Within HISS, Ti2Fe2Ir2SnAl [P-4m2] is found to have a density of states within about 0.2 eV of the Fermi energy of 0.098 states/eV per atom and a spin polarisation near the Fermi level of 99.71 %.
Within PBEsol, In3GaP4 [R-3m] (remark: doubtful) is found to have a density of states within about 0.2 eV of the Fermi energy of 0.478 states/eV per atom.
Within LDA, Re$_2$S$_4$Se$_2$Ti [P3m1] is found to have a density of states within about 0.2 eV of the Fermi energy of 0.591 states/eV per atom.
Within LDA, Rb2IrBr5 [P4/mmm] (on the lattice of Cs2IrBr5) is found to have a density of states within about 0.2 eV of the Fermi energy of 0.724 states/eV per atom.